DFT results

Crystal; Symmetry; System; Functional; Volume [Å³ per atom]
V5Cr; P4/mmm, #123; -; r²SCAN; 12.9
InGa2AlAs4; Pmm2, #25; -; PET-MAD-S 1.6 (machine-learned potential); 24.2
TiAs2O6ClF; P3, #143; -; BEEF-vdW; 17.8
CdHgS2; P3m1, #156; (0001) plane strained biaxially by -1.2%; Stillinger-Weber (force field); 24.6
Ba2SrLu4O9; R3, #146; -; r²SCAN; 15.8
Cs2HgGeSe4; I-42m, #121; -; GGA-PBEsol; 31.6
KPS; P21/m; -; SCAN; 26.9
ZnSiSe3; R-3, #148; -; HSE; 23.0